Calculated properties

At the SevenNet-l3i5 (machine-learned potential) level, Pd₄InGa₅ (Cm) shows a bulk modulus B of 98 GPa.

At the DFT-PBEsol level, Cd₂HgO₃ (R-3m) shows a lowest q = 0 optical phonon frequency ν_opt (minus sign if imaginary) of 65.12 cm⁻¹.

At the DFT-r2SCAN level, an antimony-on-tin substitution (SbSn) (site 1 of 2) in Si₃Ge₂Sn (Pmm2) (1 in 4) shows a theoretical maximum gap around the Fermi energy of 0.272 eV and a theoretical gap between the highest occupied and lowest unoccupied levels of 0.000 eV.

At the PET-MAD-S 1.6 (machine-learned potential) level, Ru₅Ni₂ (R-3m) shows a V/N of 12.8 A^3/atom.

According to r2SCAN+D3(BJ), a two-dimensional (2D) nanosheet of NbSeTe (R3m) (2 layers) has an average DOS within approximately ±0.2 eV of the Fermi level of 0.981 states/eV per atom.

At the DFT-PBEsol level, the (100) facet of CdHg₂Zn₂Se₅ (I-4m2) (6.3 Å film) shows a theoretical bandgap energy of 1.05 eV.

According to DFT-HSE06, the (110) surface of Ba2LaAu (P4mm) (11.1 Å film) has a theoretical bandgap energy of 0.00 eV.

According to TM, a bismuth-on-sulfur substitution (BiS) (site 7 of 8) in NbW₃S₈ (Pm) (1 in 32) has an average DOS within approximately ±0.4 eV of the Fermi level of 0.270 states/eV per atom.

At the DFT-r2SCAN level, As substituting for Se (site 2 of 3) in Ba2Se3S (P1) (1 in 18) shows a cell parameter a of 4.911 angstrom, a unit-cell parameter b of 5.441 angstrom, a lattice parameter c of 8.579 angstrom, a ⟨d_NN⟩ (dopant site, 2-fold coordination) of 2.351 angstrom and a change in cell volume per atom of 0.424 %.

According to WC, In2Ti2O7 (C2/m) (remark: doubtful) has a hole eff. mass (directional harmonic avg.) of 1.387 m₀.

At the DFT-HSE06 level, Sc substituting for Mg in MgAs2 (I4122) (1 in 8) shows a theoretical maximum gap around the Fermi energy of 1.171 eV and a theoretical gap between the highest occupied and lowest unoccupied levels of 0.000 eV.

At the r2SCAN+rVV10 level, a two-dimensional (2D) nanosheet of Ca₂HgI₄ (R-3m) (1 layer) shows a formation energy per atom of -1.73 eV/atom.

According to r2SCAN+SOC, a neutral native antimony interstitial (Sbᵢ) in InAl₅As₅Sb (Pm) (24-atom cell, from the pure elements) (remark: doubtful: it includes the strain energy of another functional's geometry) has a ΔE_f of 3.82 eV.

According to DFT-PBEsol, SrSn₅Te₆ (C2/m) has an effective mass of electrons of 0.11 m₀.

According to HSEsol, the (110) facet of MgIr₄ (I4/m) (8.6 Å film) (remark: doubtful: it includes the strain energy of another functional's geometry) has a specific surface energy of 3.60 J/m^2.

According to DFT-r2SCAN, Fe₅Rh₃ (Im-3m) has an elastic Debye temperature θ_D of 475.4 K.

At the DFT-HSE06 level, Ti₂WC₂ (R3m) shows a c33 of 521.4 GPa, a c44 of 148.8 GPa and an isotropic Poisson ratio (VRH) of 0.277.

According to r2SCAN+D4, CaP (P-62m) has a formation energy per atom of -1.25 eV/atom.

At the SCAN+rVV10 level, the (110) facet of MgHfPtZn (F-43m) (9.1 Å film) shows an average DOS within approximately ±0.2 eV of the Fermi level of 0.552 states/eV per atom.

According to DFT-r2SCAN, a (10-11) film of LaCu2P2 (about 12 Å thick (on the ordered crystal's own axes), with Gd for the outermost La) has a work function of 4.43 eV.

According to DFT-r2SCAN, a neutral In vacancy (site 1 of 4) in In4P3Sb (P1) (32-atom cell, from the pure elements) has a ΔE_f of 2.50 eV.

According to PET-OMat-S (machine-learned potential), a neutral aluminum-on-arsenic antisite defect (AlAs) in In₃AlP₂As₂ (C2) (32-atom cell, from the pure elements) has a ΔE_f of 2.51 eV.

At the DFT (LDA) level, Sc substituting for In (site 1 of 2) in InSb-IV (Cmcm) (1 in 12) shows an average DOS within approximately ±0.4 eV of the Fermi level of 0.405 states/eV per atom.

At the r2SCANh level, HfCrFeAl (F-43m) (remark: doubtful) shows a theoretical maximum gap around the Fermi energy of 1.372 eV, a theoretical gap between the highest occupied and lowest unoccupied levels of 1.372 eV and a maximum local spin moment of 3.745 Bohr magnetons.